{"formula": "HfSiO4", "sg": "#141", "case": "P_Si, charge -2, spin 1/2, about C1 symmetry, nucleus: O with 1 P at 1.80 Å and 2 Hf at 2.03 to 2.08 Å, 1.8 Å from the atom with the most spin", "xc": "HSE06", "remark": "this charge is never the stable one", "principal ¹⁷O hyperfine value (smallest in size) [MHz]": -100, "principal ¹⁷O hyperfine value (middle in size) [MHz]": -101, "principal ¹⁷O hyperfine value (largest in size) [MHz]": -158, "core-polarization part of the isotropic ¹⁷O hyperfine coupling [MHz]": 13.9}
{"formula": "ZrSiO4", "sg": "I41/amd", "case": "interstitial H next to interstitial H, in its lowest form at each charge", "xc": "HSE06", "remark": "not checked against measurements", "change in formation energy at a hydrostatic volume change of -1.5% (charge 0) [meV]": 74, "change in formation energy at a hydrostatic volume change of +1.5% (charge 0) [meV]": -77, "change in formation energy at -2% biaxial strain in the (001) plane (charge 0) [meV]": 209, "change in formation energy at +2% biaxial strain in the (001) plane (charge 0) [meV]": -226, "change in formation energy at -1% strain under uniaxial stress along [100] in the most favourable orientation (charge 0) [meV]": 49, "change in formation energy at +1% strain under uniaxial stress along [100] in the most favourable orientation (charge 0) [meV]": -56}
{"formula": "zinc-blende GeSi", "sg": "#216", "case": "Cu_i, ordered cell, defect charge +1", "xc": "PBEsol", "remark": "its small supercell probably lowers the symmetry", "on-site force constant of Cu (softest direction) [eV/Å²]": 2.2, "on-site force constant of Cu (intermediate direction) [eV/Å²]": 2.3, "on-site force constant of Cu (stiffest direction) [eV/Å²]": 2.4}
{"formula": "amorphous In-Zn oxide (In:Zn = 1:5)", "case": "O atom (bonded to 4 Zn at 1.93 to 2.01 Å), defect-free, quenched sample 1", "xc": "r²SCAN with semicore states", "remark": "such values missed their lab check; a learned potential made the glass", "quadrupole coupling C_Q of ¹⁷O [MHz]": -1.58}
{"formula": "wurtzite BeO", "sg": "P63mc", "case": "S on O's site, neutral, 1e20 defects/cm³, averaged over directions", "xc": "PBEsol (partly with r²SCAN force constants) + T-matrix and Boltzmann transport", "remark": "the same calculation in r2SCAN missed its lab check", "reduction of the lattice thermal conductivity at 300 K [%]": 41, "added thermal resistivity at 300 K [m K/kW]": 1.8}
{"formula": "gas-phase dissociative attachment (e + Ir(OH)2 → OH + Ir(OH)⁻)", "xc": "PBE0-D3(BJ)//ωB97X-D3(BJ)", "remark": "not checked against measurements; a ground state's spin is unsure", "thermochemical threshold energy at 0 K [eV]": 2.70}
{"formula": "amorphous 1:2:1 indium-gallium-zinc oxide", "case": "Zn atom (neighbours O at 1.92, 1.94, 1.97 and 2.02 Å; nearest metal Zn at 2.93 Å; 4.67 Å from the defect) at an O vacancy (charge +1; the missing O was bonded to 3 Ga; nearest metals Ga at 1.7 Å, Ga at 2.7 Å, Ga at 3.2 Å, Zn at 3.3 Å and Zn at 3.4 Å)", "xc": "HSE06 on r²SCAN geometries", "remark": "a learned potential made the glass; this form is never the stable one in HSE06", "net s spin on the atom (in its PAW sphere) [electrons]": 0.003, "net p spin on the atom (in its PAW sphere) [electrons]": 0.003, "net d spin on the atom (in its PAW sphere) [electrons]": 0.001}
{"formula": "amorphous 4:2:3 indium-gallium-zinc oxide", "case": "In atom (neighbours O at 2.03, 2.14, 2.14 and 2.23 Å; H at 1.86 Å; nearest metal Ga at 3.12 Å; 1.86 Å from the defect) at an O vacancy holding one H (charge +1; as H on metal; the missing O was bonded to 3 In; nearest metals In at 2.0 Å, In at 2.2 Å, In at 2.2 Å, Ga at 3.0 Å and Zn at 3.1 Å)", "xc": "r²SCAN ΔSCF", "remark": "not checked against measurements; a learned potential made the glass; without the cell's charged background, about 0.2 eV higher per unit of positive charge", "core-level In 3d binding-energy shift (relative to its element's mean in the defect-free film) [eV]": 0.09}
{"formula": "SiH2F2* dissociation to SiH2F* + F* at the (211) surface of iridium", "xc": "harmonic transition-state theory on RPBE//rev-vdW-DF2", "remark": "it probably has a faster way to split", "log10 of the reaction probability per collision from the gas (300 °C)": -11.8}
{"formula": "Be", "sg": "#194", "case": "(01-12) facet, slab t = 15.8 Å, (1×1) relaxed, layer spacing at cut d = 0.44 Å, Be site 2.18 Å below top atom", "xc": "r2SCAN", "outward displacement from the bulk site [Å]": -0.05, "lateral displacement from the bulk site [Å]": 0.07, "shortest Be-Be distance [Å]": 2.189}
{"formula": "Mo(CH3NCH2)(N(CH3)2)3 adsorbed on Mo(110) precovered with 14.3 Si per nm²", "case": "1.75 nm² surface supercell", "xc": "rev-vdW-DF2", "remark": "an adsorbed state may be short-lived", "net Bader charge on the adsorbate [e]": -1.25, "work function change on adsorption [eV]": -1.17, "highest harmonic wavenumber of the adsorbate [cm-1]": 3078}
{"formula": "the gas-phase dissociative ionization e⁻ + SeHPh → SeH⁺ + Ph + 2 e⁻", "xc": "r²SCAN-D4//ωB97X-D3(BJ)", "remark": "not checked against measurements", "thermochemical threshold energy at 0 K [eV]": 12.83}